DFT results

Crystal & Symmetry & Method & Remark & Formation energy from the elements [eV/atom] \\
\hline
BrSbTl2 & P-6m2 & DFT-PBEsol & doubtful: it includes the strain energy of another functional's geometry & -0.25 \\
ReS4W & P-6m2 & optB88-vdW & doubtful: it includes the strain energy of another functional's geometry & -0.73 \\
Mg4AuBi2Sb3 & Pm & DFT (LDA) & doubtful: it includes the strain energy of another functional's geometry & -0.03 \\
B2NdV8Y & P6/mmm & DFT-PBE & - & 0.04 \\